Formula & Case & Theory & Remark & Hf 4f7/2 BE (vs. E$_{vac}$ of the adsorbate-free surface, one-point calibration to experiment) [eV] \\
\hline
aminated (001) surface of monoclinic HfO$_2$ with 3.8 bridging NH$_2$ and 3.8 bridging OH groups per nm² & surface Hf atom (bonded to 5 O and N, and to O of the adsorbate; 1.2 Å below the adsorbate-free surface's top heavy atom) beside adsorbed atomic O, surface coverage 0.95 nm⁻² & r²SCAN ΔSCF on r²SCAN+rVV10 geometries & its lab check passed, but had no case like this; the surface is metastable, as it has a lower form; its calibration, in a metal, may not carry over; at best metastable, as a reacted form is lower; a bond of the surface opens; less sure for a transition metal in a compound & 20.46 \\